First-principles data

- α-cristobalite SiO2(101) with 4.9 single silanols per nm², reaction O-SiH2(NEt2)* + N2O → O-SiH(NEt2)(OH)* + N2 (oxidant's insertion; following O-H* + SiH2(NEt2)2 → O-SiH2(NEt2)* + HNEt2; the grafted Si is bonded to one O of the surface), 1.63 nm² cell: transition-state theory on HSE06-D3(BJ)//r²SCAN+rVV10 (remark: not checked against measurements) log10 of the number of barrier crossings per second per free site from the gas at 1 Torr, 100 °C -24.0, log10 of the number of barrier crossings per second per free site from the gas at 1 Torr, 200 °C -18.4, log10 of the number of barrier crossings per second per free site from the gas at 1 Torr, 300 °C -14.6, log10 of the number of barrier crossings per second per free site from the gas at 1 Torr, 400 °C -12.0, log10(k/s⁻¹) from the adsorbed state at 100 °C -17.2, log10(k/s⁻¹) from the adsorbed state at 200 °C -11.0
- Si(111), with one H on each top Si atom, etch step (*Si)3Si• + CH2F2(g) → (*Si)3SiF + CH2F(g) (the dangling bond taking F from CH2F2), 1.15 nm² cell: transition-state theory on HSE06-D3(BJ)//r²SCAN+rVV10 (remark: this method missed its lab check on barriers; semilocal DFT tends to lower or remove radicals' barriers) decadic logarithm of the barrier-crossing frequency per vacant site in s⁻¹ from the gas at 1 Torr and 25 °C -14.8, decadic logarithm of the barrier-crossing frequency per vacant site in s⁻¹ from the gas at 1 Torr and 250 °C -7.0, decadic logarithm of the barrier-crossing frequency per vacant site in s⁻¹ from the gas at 1 Torr and 600 °C -2.6, log10(k/s⁻¹) for barrier crossing from the adsorbed state at 25 °C -7.3, log10(k/s⁻¹) for barrier crossing from the adsorbed state at 250 °C 1.3